Calculated properties

Task: estimate the ωB97X-D3(BJ) result for the transition state for the gas-phase protolysis reaction SiBr4 + HN(CH3)2 → SiBr3N(CH3)2 + HBr (singlet PES).
Answer: length of the developing hydrogen–bromine bond 1.97 Å and Mayer bond order of the developing hydrogen–bromine bond 0.37